{"compound": "a regular Hf atom (as a self-trapping site) near the interface of HfO2/SiO2 on Si0.75Ge0.25(001) strained to Si", "system": "2.8 Å into the amorphous HfO2 from interface 3, the second interface of SiO2 with HfO2, at a site bonded to 5 O", "method": "TASK", "remark": "one site in one model; shallow levels aren't counted", "stable charge state across the Si0.75Ge0.25 band gap [e]": 0.00}
{"compound": "B on Si's site near the interface of pseudomorphic Si0.75Ge0.25 on Si(001)", "system": "0.7 Å into the Si from interface 1", "method": "r2SCAN", "remark": "one site in one model; shallow levels aren't counted", "stable charge state across the Si0.75Ge0.25 band gap [e]": -1}
{"compound": "Ge on Si's site near the interface of SiO2 on Si0.75Ge0.25(001) strained to Si", "system": "5.5 Å into the amorphous SiO2 from interface 2, at a site bonded to 4 O", "method": "HISS", "remark": "one site in one model; shallow levels aren't counted", "stable charge state across the Si0.75Ge0.25 band gap [e]": 0.00}